Computed values

Bi4IrO9 [P1, #1] | r²SCAN | shear modulus: 35 GPa | Young's modulus: 92 GPa
TaReB4 [Pmma] | r²SCAN | shear modulus: 251 GPa | Young's modulus: 592 GPa
Sc4RuIrCuCd [P4/mmm, #123] | r²SCAN+rVV10 | shear modulus: 48 GPa | Young's modulus: 127 GPa
Ti2VO6 [P21/c] | r²SCAN+U | shear modulus: 98 GPa | Young's modulus: 256 GPa
MgOs2O6 [P42/mnm, #136] | r²SCAN | shear modulus: 92 GPa | Young's modulus: 241 GPa
CaSeO4 [Imma] | r²SCAN | shear modulus: 23 GPa | Young's modulus: 60 GPa
KSr7Ta2V6O24 [R-3m, #166] | GGA-PBEsol | shear modulus: 116 GPa | Young's modulus: 289 GPa
SrSn2Sb2As4 [P3m1, #156] | r²SCAN | shear modulus: 31 GPa | Young's modulus: 75 GPa
Ca3SeF4 [R-3m, #166] | r²SCAN | shear modulus: 41 GPa | Young's modulus: 103 GPa
W6Co7 [R-3m, #166] | r²SCAN | shear modulus: 125 GPa | Young's modulus: 322 GPa
BaMgO2 [P3121, #152] | r²SCAN+rVV10 | shear modulus: 43 GPa | Young's modulus: 111 GPa
CsMn8GaGeSe4 [P4/mmm, #123] | r²SCAN | shear modulus: 15 GPa | Young's modulus: 37 GPa
Ca2Fe2O5 [Pnma] | r²SCAN+U | shear modulus: 60 GPa | Young's modulus: 158 GPa
Cm2CoB3 [P6/mmm, #191] | r²SCAN | shear modulus: 58 GPa | Young's modulus: 151 GPa
NaRuO3 [R-3, #148] | r²SCAN | shear modulus: 38 GPa | Young's modulus: 100 GPa
Mn3Fe3BAs2 [P-62m, #189] | r²SCAN | shear modulus: 95 GPa | Young's modulus: 235 GPa
ZnMoN2 [P63mc, #186] | r²SCAN | shear modulus: 125 GPa | Young's modulus: 323 GPa
HgMn4Te4 [P4/nmm] | r²SCAN+rVV10 | shear modulus: 12 GPa | Young's modulus: 29 GPa
Mn5Ge3 [P63/mcm, #193] | r²SCAN | shear modulus: 62 GPa | Young's modulus: 155 GPa
InAlTe3 [Cc, #9] | r²SCAN | shear modulus: 14 GPa | Young's modulus: 36 GPa
CaCuF4 [I4/mcm, #140] | r²SCAN+U | shear modulus: 38 GPa | Young's modulus: 100 GPa
alpha-arsenic telluride [C2/m, #12] | r²SCAN+rVV10 | shear modulus: 18 GPa | Young's modulus: 45 GPa
MnIrBe2 [Fm-3m, #225] | r²SCAN | shear modulus: 116 GPa | Young's modulus: 289 GPa
Fe2Rh3Si [C2/m] | r²SCAN | shear modulus: 91 GPa | Young's modulus: 240 GPa